Compound	System	Method	Remark	Result
an isolated pair of neutral Ni and Ag atoms	lowest electronic state found, classical scattering by the repulsive part of the potential, by centre-of-mass energy	scalar-relativistic CCSD(T)	not checked against measurements; less sure, as one determinant describes the pair poorly	diffusion cross-section Q⁽¹⁾ at E = 100 eV 4.17 Å²
isolated neutral Ge–Cs diatomic system	lowest-energy state found, classical scattering from the repulsive branch, as a function of c.m. collision energy	scalar-relativistic LDA	not checked against measurements	diffusion cross-section Q⁽¹⁾ at E = 100 eV 5.07 Å²; diffusion cross-section Q⁽¹⁾ at E = 300 eV 3.09 Å²; diffusion cross-section Q⁽¹⁾ at E = 1000 eV 1.71 Å²; diffusion cross-section Q⁽¹⁾ at E = 3000 eV 0.894 Å²
isolated neutral Li–Se diatomic system	lowest-energy state found, classical scattering from the repulsive branch, as a function of c.m. collision energy	scalar-relativistic MP2	not checked against measurements	diffusion cross-section Q⁽¹⁾ at E = 100 eV 1.76 Å²; diffusion cross-section Q⁽¹⁾ at E = 300 eV 0.901 Å²; diffusion cross-section Q⁽¹⁾ at E = 1000 eV 0.359 Å²; diffusion cross-section Q⁽¹⁾ at E = 3000 eV 0.134 Å²
isolated neutral Cr–Tc diatomic system	lowest-energy state found, classical scattering from the repulsive branch, as a function of c.m. collision energy	scalar-relativistic r2SCAN	not checked against measurements	diffusion cross-section Q⁽¹⁾ at E = 100 eV 3.52 Å²; diffusion cross-section Q⁽¹⁾ at E = 300 eV 2.32 Å²; diffusion cross-section Q⁽¹⁾ at E = 1000 eV 1.34 Å²; diffusion cross-section Q⁽¹⁾ at E = 3000 eV 0.700 Å²
isolated neutral Ar–Zr diatomic system	lowest-energy state found, classical scattering from the repulsive branch, as a function of c.m. collision energy	scalar-relativistic r2SCAN	not checked against measurements	diffusion cross-section Q⁽¹⁾ at E = 100 eV 4.26 Å²; diffusion cross-section Q⁽¹⁾ at E = 300 eV 2.51 Å²; diffusion cross-section Q⁽¹⁾ at E = 1000 eV 1.24 Å²; diffusion cross-section Q⁽¹⁾ at E = 3000 eV 0.591 Å²
isolated neutral B–Ba diatomic system	lowest-energy state found, classical scattering from the repulsive branch, as a function of c.m. collision energy	scalar-relativistic CCSD(T)	not checked against measurements	diffusion cross-section Q⁽¹⁾ at E = 100 eV 3.04 Å²; diffusion cross-section Q⁽¹⁾ at E = 300 eV 1.63 Å²; diffusion cross-section Q⁽¹⁾ at E = 1000 eV 0.739 Å²; diffusion cross-section Q⁽¹⁾ at E = 3000 eV 0.310 Å²
an isolated pair of neutral Hf and Au atoms	lowest electronic state found, classical scattering by the repulsive part of the potential, by centre-of-mass energy	scalar-relativistic ωB97M-V	not checked against measurements	diffusion cross-section Q⁽¹⁾ at E = 100 eV 5.40 Å²; diffusion cross-section Q⁽¹⁾ at E = 300 eV 3.62 Å²; diffusion cross-section Q⁽¹⁾ at E = 1000 eV 2.18 Å²; diffusion cross-section Q⁽¹⁾ at E = 3000 eV 1.29 Å²
isolated neutral Rb–Re diatomic system	lowest-energy state found, classical scattering from the repulsive branch, as a function of c.m. collision energy	scalar-relativistic PBE0	not checked against measurements	diffusion cross-section Q⁽¹⁾ at E = 100 eV 5.05 Å²; diffusion cross-section Q⁽¹⁾ at E = 300 eV 3.26 Å²; diffusion cross-section Q⁽¹⁾ at E = 1000 eV 1.84 Å²; diffusion cross-section Q⁽¹⁾ at E = 3000 eV 1.02 Å²